* CsNaSb (I4/mmm), substitutional Bi on the Sb site, on 1 of 10 sublattice sites: DFT (r2SCAN) cell length a 5.534 Å, c lattice constant 16.62 Å, mean dopant–neighbour distance over the 5 closest atoms 3.191 Å, volumetric strain based on volume per atom 0.497 %
* anti-B-sesquioxide-type Mg3N2: DFT (r2SCAN) cell length a 13.24 Å, cell length b 3.284 Å, c lattice constant 8.076 Å
* Ag7In6 (R-3m): DFT (r2SCAN) cell length a 5.714 Å, c lattice constant 28.52 Å, D_calc 8.923 g cm⁻³, mean NN distance 2.898 Å, shortest interatomic distance d_min 2.829 Å
* rhombohedral ScCuO2, substitutional Pb on the Sc site, on 1 of 13 sublattice sites: DFT (r2SCAN) cell length a 3.248 Å, c lattice constant 17.07 Å, mean dopant–neighbour distance over the 6 closest atoms 2.367 Å, volumetric strain based on volume per atom 2.300 %
* α-MnMoO4 (C2/m), Ga substituting for Mn (site 2 of 2), 1 in 4: DFT (r2SCAN) (remark: not the ground state) cell length a 10.28 Å, cell length b 9.399 Å, c lattice constant 7.111 Å, mean dopant–neighbour distance over the 6 closest atoms 2.014 Å, volumetric strain based on volume per atom -3.490 %
* Y2FePt3Ge4 (P-4m2): DFT (PBEsol) cell length a 4.076 Å, c lattice constant 10.51 Å
* Pd2NiTe6 (P-31m): DFT (r2SCAN) cell length a 6.938 Å, c lattice constant 5.285 Å, D_calc 7.816 g cm⁻³, mean NN distance 2.622 Å, Pd–neighbour distance averaged over the 6 closest atoms 2.715 Å
* Mg2NiAu4 (I4/mmm): DFT (r2SCAN) cell length a 5.587 Å, c lattice constant 7.760 Å
* MgSc4PdCu2 (R-3m): DFT (r2SCAN) cell length a 4.705 Å, c lattice constant 23.23 Å, D_calc 4.894 g cm⁻³, mean NN distance 2.796 Å, shortest interatomic distance d_min 2.728 Å
* monoclinic WP2, substitutional Ta on the W site, on 1 of 12 sublattice sites: DFT (r2SCAN) cell length a 8.513 Å, cell length b 3.203 Å, c lattice constant 7.465 Å, mean dopant–neighbour distance over the 11 closest atoms 2.711 Å, volumetric strain based on volume per atom 0.742 %
* ScCu5 (F-43m): DFT (r2SCAN) cell length a 6.815 Å
* Ti3RhZn2 (P4mm): DFT (r2SCAN) cell length a 3.140 Å, c lattice constant 9.251 Å